- OH-terminated amorphous HfO2 (6.7 OH nm⁻²), reaction O-H* + HfCpCl3 → O-HfCl3* + CpH (HfCpCl3 = trichloro(cyclopentadienyl)hafnium) at a full inhibitor layer of aniline (bound by aniline + OH* → C6H6N* + H2O; 4.2 per nm²), less one molecule per cell,, in-plane cell area 1.19 nm²: r2SCAN+rVV10 (remark: one patch of a glass that a learned potential made) dTS(H–C), reacting atoms 1.32 angstrom, dTS(Hf–O), reacting atoms 2.00 angstrom, dTS(O–H), reacting atoms 1.35 angstrom, shortest reacting Hf–C distance at the TS (of 5) 2.58 angstrom, reacting hafnium–carbon distance at the transition state, longest of 5 3.49 angstrom